Compound; Symmetry; System; Method; Theoretical energy gap [eV]
L12 Pd3Sn; #221; +2% (110) biaxial strain; HSE06; 0.00